Computed values

Q: What does PET-OMAD-S (machine-learned potential) give for Li4Ti4Pt4AlGa3 in No. 107?
A: The volume is 14.7 Å³ per atom.

Task: estimate the HISS+SOC result for the (100) surface plane of lanthanum scandium phosphide (LaScP) in No. 139 (4.2 Å film).
Answer: work function Φ 2.86 eV

Task: estimate the r2SCAN+rVV10 result for CdSn2O2Br2 in No. 12.
Answer: mean layer spacing 6.708 angstrom

Q: What does HSEsol give for the (110) surface plane of intermetallic Sc3Pd2Zn in No. 123 (4.7 Å film) (remark: doubtful)?
A: The density of states N(E) averaged over approximately EF ± 0.2 eV is 0.549 states/eV per atom.

Task: estimate the HSE06 hybrid DFT result for the (11-20) surface of SrNiCu2 in R3m (10.3 Å film).
Answer: work function Φ 3.08 eV

Q: What does HISS give for a neutral native oxygen interstitial (O_i) in zinc indium aluminum oxide (Zn2In3AlO8) in No. 166 (28-atom cell)?
A: The calculated widest DOS gap near the Fermi level EF is 4.029 eV and the calculated E_gap (HOMO-LUMO) is 4.029 eV.

Task: estimate the ωB97X result for Cd2Hg2Zn4SeS7 in No. 6.
Answer: calculated energy band gap 6.27 eV

Task: estimate the r2SCAN meta-GGA result for a neutral native rhodium interstitial (Rh_i) in intermetallic Mg3Ir2RhSn3 in No. 189 (27-atom cell).
Answer: maximum host-atom displacement Δr_max 0.779 angstrom